Computed values

Calculations on Ba₂NO₅H₃ (Amm2) with the Bethe-Salpeter equation (on r2SCAN's bands) yield a lowest singlet exciton binding energy from the Bethe–Salpeter equation of 3.586 eV and a ΔE_ST of 1066.1 meV. With the Bethe-Salpeter equation (on r2SCAN's bands), we obtain for GeS₂ (P4₂/nmc) (gap: G0W0) a lowest singlet exciton binding energy from the Bethe–Salpeter equation of 0.245 eV. Calculations on AlOBr (Pmmn) with the Bethe-Salpeter equation (on r2SCAN's bands) yield a lowest singlet exciton binding energy from the Bethe–Salpeter equation of 0.923 eV, an energy of the first bright exciton relative to the lowest singlet exciton of 479 meV, a total oscillator strength of the lowest bright exciton of 2.73 per nm³ and an exciton singlet–triplet splitting of 158.4 meV. Calculations on ordered BaZr₀.₅Ti₀.₅O₃ (P4mm) with the Bethe-Salpeter equation (on r2SCAN's bands) yield a lowest singlet exciton binding energy from the Bethe–Salpeter equation of 0.572 eV, an energy of the first bright exciton relative to the lowest singlet exciton of 439 meV, a total oscillator strength of the lowest bright exciton of 0.18 per nm³, a lowest bright exciton oscillator strength for optimally polarised light of 0.3 per nm³ and an exciton singlet–triplet splitting of 62.0 meV. With the Bethe-Salpeter equation (on r2SCAN's bands), we obtain for CdBrF (Pnma) a lowest singlet exciton binding energy from the Bethe–Salpeter equation of 0.384 eV and an energy of the first bright exciton relative to the lowest singlet exciton of 0.000 meV. With the Bethe-Salpeter equation (on r2SCAN's bands), we obtain for NaLiO (P213) a lowest singlet exciton binding energy from the Bethe–Salpeter equation of 0.826 eV, an energy of the first bright exciton relative to the lowest singlet exciton of 75 meV, a total oscillator strength of the lowest bright exciton of 5.17 per nm³ and an exciton singlet–triplet splitting of 142.5 meV. Calculations on ZrIn₂Cl₆ (Fm-3m) with the Bethe-Salpeter equation (on r2SCAN's bands) yield a lowest singlet exciton binding energy from the Bethe–Salpeter equation of 0.649 eV, an energy of the first bright exciton relative to the lowest singlet exciton of 220 meV, a total oscillator strength of the lowest bright exciton of 0.60 per nm³ and an exciton singlet–triplet splitting of 61.5 meV. With the Bethe-Salpeter equation (on r2SCAN's bands), we obtain for Hg₂OHCl (Cm) a lowest singlet exciton binding energy from the Bethe–Salpeter equation of 0.317 eV, an energy of the first bright exciton relative to the lowest singlet exciton of 0.000 meV, a total oscillator strength of the lowest bright exciton of 2.07 per nm³ and an exciton singlet–triplet splitting of 188.6 meV. Calculations on xenotime-type LuAsO₄ with the Bethe-Salpeter equation (on r2SCAN's bands) yield a lowest singlet exciton binding energy from the Bethe–Salpeter equation of 0.715 eV, an energy of the first bright exciton relative to the lowest singlet exciton of 373 meV, a total oscillator strength of the lowest bright exciton of 1.08 per nm³, a lowest bright exciton oscillator strength for optimally polarised light of 1.6 per nm³ and an exciton singlet–triplet splitting of 359.8 meV. With the Bethe-Salpeter equation (on r2SCAN's bands), we obtain for antiperovskite Li₃OBr a lowest singlet exciton binding energy from the Bethe–Salpeter equation of 0.507 eV and an exciton singlet–triplet splitting of 71.8 meV. With the Bethe-Salpeter equation (on r2SCAN's bands), we obtain for VSnRbO₄ (P3) (gap: G0W0) a lowest singlet exciton binding energy from the Bethe–Salpeter equation of 1.365 eV, an energy of the first bright exciton relative to the lowest singlet exciton of 76 meV, an energy difference ΔE between the first non-dark singlet state and the lowest singlet state of 0.000 meV, a total oscillator strength of the lowest bright exciton of 1.44 per nm³, a lowest bright exciton oscillator strength for optimally polarised light of 2.2 per nm³ and an exciton singlet–triplet splitting of 358.9 meV. Calculations on ZrAg₂Cl₆ (P-31m) with the Bethe-Salpeter equation (on r2SCAN's bands) yield a lowest singlet exciton binding energy from the Bethe–Salpeter equation of 0.659 eV, an energy of the first bright exciton relative to the lowest singlet exciton of 95 meV, a total oscillator strength of the lowest bright exciton of 0.70 per nm³ and an exciton singlet–triplet splitting of 61.5 meV. With the Bethe-Salpeter equation (on r2SCAN's bands), we obtain for SiCl₂ (Pnma) a lowest singlet exciton binding energy from the Bethe–Salpeter equation of 1.105 eV, an energy of the first bright exciton relative to the lowest singlet exciton of 1 meV, a total oscillator strength of the lowest bright exciton of 1.61 per nm³, a lowest bright exciton oscillator strength for optimally polarised light of 4.8 per nm³ and an exciton singlet–triplet splitting of 230.0 meV. Calculations on CsH (Pm-3m) with the Bethe-Salpeter equation (on r2SCAN's bands) yield a lowest singlet exciton binding energy from the Bethe–Salpeter equation of 0.371 eV, an energy of the first bright exciton relative to the lowest singlet exciton of 0.000 meV, a total oscillator strength of the lowest bright exciton of 4.82 per nm³, a lowest bright exciton oscillator strength for optimally polarised light of 4.8 per nm³ and an exciton singlet–triplet splitting of 159.9 meV. With the Bethe-Salpeter equation (on r2SCAN's bands), we obtain for NaSbO₂ (C2/c) a lowest singlet exciton binding energy from the Bethe–Salpeter equation of 0.260 eV, an energy difference ΔE between the first non-dark singlet state and the lowest singlet state of 151 meV and an exciton singlet–triplet splitting of 73.6 meV. Calculations on VLi₅Si₂O₉ (P1) with the Bethe-Salpeter equation (on r2SCAN's bands) yield a lowest singlet exciton binding energy from the Bethe–Salpeter equation of 3.171 eV, an energy difference ΔE between the first non-dark singlet state and the lowest singlet state of 501 meV and an exciton singlet–triplet splitting of 340.9 meV.